First-principles data

formula  symmetry  case  method  result
LiCaNi2As2  P-3m1  -  DFT-r2SCAN  bulk modulus K 87 GPa
Mg5SeS4  R-3m  -  DD-RSH-CAM with spin-orbit coupling  calculated excess of the smallest direct bandgap over the fundamental bandgap at the DD-RSH-CAM level 0.91 eV
Hf4N3(001) slab  C2/m  slab: large  DFT-r2SCAN  DFT-r2SCAN adsorption energy of atomic hydrogen -1.298 eV
Ga6S7  P2_1/m  -  r2SCAN+rVV10  magnetic moment per atom 0.0 Bohr magnetons per atom
HfZrC2  P4/mmm  -  RPBE  DFT (RPBE) adsorption energy for O* 0.00 eV
BaMn2As2  I4/mmm  -  DFT-r2SCAN  shear modulus 30 GPa; Young's modulus 74 GPa
Hf2Ni2Pd(310) slab  P4/mbm  NM calculation  DFT-r2SCAN  specific surface energy 2.1 J m-2
FeGa31Sb24As8  Cm  -  r2SCAN+rVV10  shear modulus 36 GPa; Young's modulus 90 GPa
HfNi4Au(100) slab  F-43m  NM calculation  DFT-PBEsol  electron work function 5.0 eV
V3Zn3N  Fd-3m  -  DFT-r2SCAN  energy cost of the most favourable interchange of two atoms of different species 2.69 eV
Ti4SnO10  P-1  -  G0W0 from r2SCAN  calculated difference between the direct and fundamental G0W0 band gaps without excitonic effects 0.00 eV
Ag7Al3  C2/m  -  DFT-r2SCAN  ΔEf 0.0 eV per atom